Calculated properties

crystal  symmetry  system  method  remark  result
Hf₄ZnC₂P  P6̄m2, hexagonal  -  r2SCAN  -  N(E) within ~0.2 eV of EF 0.438 states/eV per atom
Hf₃CP₂  Immm, orthorhombic  -  PBEsol  -  ΔHf -1.1 eV/atom
RuAl2  Fddd  -0.5% biaxial strain in the (100) plane  r²SCAN+SOC  -  atomic volume 14 Å³/atom
FrCsTiCl₆  F4̄3m, cubic  -  r²SCAN+D3(BJ)  -  highest zone-center phonon frequency of the computed cell 324.7 cm^-1; formation energy referenced to the Fm3̄m phases of Fr₂TiCl₆ and Cs₂TiCl₆ 0.813 meV per atom
CdSnCl₆  R3̄, rhombohedral  -  HSE06+BSE  -  binding energy of the first direct exciton 0.699 eV; energy of the first bright exciton 2.720 eV; refractive index n at 589 nm with electron-hole interaction 2.161
Hf₂NbSb  P4/mmm, tetragonal  -  r2SCAN  without LO-TO splitting  maximum zone-center phonon frequency (no LO-TO splitting) 205 cm^-1
InYTe₂  R3m, rhombohedral  -  PBEsol  -  atomic volume 32 Å³/atom
NbTiGe  P6̄2m, hexagonal  -  BLYP  doubtful: it includes the strain energy of another functional's geometry  ΔHf -0.4 eV/atom